Calculated properties

Q: What does SOGGA give for monoclinic Mg2Ge2PBi3 (C2, no. 5) (remark: without LO-TO splitting)?
A: The maximum zone-center phonon frequency (no LO-TO splitting) is 356 cm⁻¹.

Task: estimate the HSE06 hybrid DFT result for monoclinic potassium silver thorium sulfide (K2Ag2ThS4) (C2/m, no. 12) (+0.8% uniaxial strain along [100]).
Answer: distance from Ag to its farthest first-shell neighbor 2.931 Å and ⟨ε_⊥⟩ -0.170 %